First-principles data

Zr(OiPr)4 adsorbed on α-cristobalite SiO2(101) with 4.9 single silanols per nm², not dissociated, surface concentration 0.61E14 cm-2
functional: ωB97M-V//r2SCAN+rVV10
remark: the same calculation in r2SCAN+rVV10 missed its lab check; counts from the monomer, though the vapour can be largely dimers; at best metastable, as a reacted form is lower in r2SCAN+rVV10
adsorption energy (negative if bound): -1.67 eV

Si2Cl6 adsorbed on the hydroxylated bixbyite Y2O3 (111) surface (3.1 bridging OH nm⁻²), not dissociated, surface concentration 0.52E14 cm-2
functional: rev-vdW-DF2//r2SCAN+rVV10
remark: not checked against measurements; partly dissociated, with a bond stretched by over 18%; at best metastable, as a reacted form is lower in r2SCAN+rVV10
adsorption energy (negative if bound): -2.43 eV

EtOH adsorbed on bare amorphous InGaZnO4, not dissociated, surface concentration 0.86E14 cm-2
functional: HSE06-D3//r2SCAN+rVV10
remark: not checked against measurements; one small patch, and a learned potential made the glass
adsorption energy (negative if bound): -1.65 eV

CF3COOH on the fully Si–H terminated Si(111) surface, not dissociated, surface concentration 0.87E14 cm-2
functional: ωB97M-V//r2SCAN+rVV10
remark: not checked against measurements; at best metastable, as a reacted form is lower in r2SCAN+rVV10
adsorption energy (negative if bound): -0.27 eV